Computed values

According to r2SCAN meta-GGA, Sn2Au15Ba2 (R-3m) has an average interband ε₂ between 800 and 2500 nm of 45.